Simulation summary

With harmonic transition-state theory on RPBE//rev-vdW-DF2, we obtain for *CH2CHCHCH2 + *O → *CH2CHCHCH + *OH on Ru(0001) a log10 of the forward rate constant in s⁻¹ (200 °C, per site at unit coverages) of -1.2, a log10 of the forward rate constant in s⁻¹ (300 °C, per site at unit coverages) of 1.4, a log10 of the forward rate constant in s⁻¹ (400 °C, per site at unit coverages) of 3.2 and a log10 of the backward rate constant in s⁻¹ (300 °C, per site at unit coverages) of 4.3. With r²SCAN-D4//ωB97X-D3(BJ), we obtain for gaseous RuFCl3 (name: trichlorofluororuthenium) (remark: not checked against measurements) an anion vertical detachment energy of 4.28 eV. With ωB97X-D3(BJ), we obtain for gaseous Cu(CO)2 (name: dicarbonylcopper) a Cu-C distance (center to ligand) of 1.819 Å and a C-Cu-C angle of 180 degrees. Calculations on a Si dangling bond (backed by two Si and one O) near the interface of Al2O3 on Si(001) (0.6 Å into the Si from interface 1, the upper (001) face of Si against Al2O3, total charge 0, reaction: Si-H → bare Si + H in a nearby bond) with RPBE (remark: one path at one site in one model; more than one step, with one saddle converged; the same calculation in HSE06 missed its lab check) yield a forward barrier of 2.65 eV and a reverse barrier of 0.74 eV. Calculations on the reaction La* + 3 F* + 2 NH3(g) → La vacancy + LaF3(NH3)2(g) at a top La atom (originally bonded to 9 F) on LaF3(0001) (periodic surface cell, 1.33 nm² in area) with HSE06-D3(BJ)//r²SCAN+rVV10 (remark: not checked against measurements) yield an overall reaction energy per atom removed of 4.11 eV. With r²SCAN+rVV10 on rescaled rev-vdW-DF2 geometries, we obtain for W in place of one Si atom in the top plane of the Co/Si-terminated CoSi(100) surface (remark: the same calculation in rev-vdW-DF2 missed its lab check on pure metals; the slab may have a lower magnetic state; the clean slab may be magnetic) a substitution energy (W taken from solid W, Si returned to solid Si) of 2.45 eV. Calculations on an O atom (bonded to 1 In, 1 Ga and 2 Zn; 2.98 Å from the defect) at an O vacancy holding one H (charge -1; as H on metal; the missing O was bonded to 1 In and 2 Zn; nearest metals Zn at 1.9 Å, In at 2.2 Å, Zn at 2.4 Å, Ga at 3.0 Å and Zn at 3.5 Å) in am-InGaZnO4 with LAK on r²SCAN geometries (remark: such values missed their lab check; a learned potential made the glass; metals trap two of the electrons, and in HSE06 such forms are almost never as stable as charge +1) yield a quadrupole coupling C_Q of ¹⁷O of 3.18 MHz. With scalar-relativistic MP2, we obtain for an isolated neutral Ca–Te atom pair (lowest potential curve found, separated-atom asymptote set to zero) (remark: not checked against measurements) an interaction energy (2 Å apart) of 2.324 eV, an interaction energy (2.2 Å apart) of -0.687 eV and an interaction energy (2.4 Å apart) of -2.050 eV.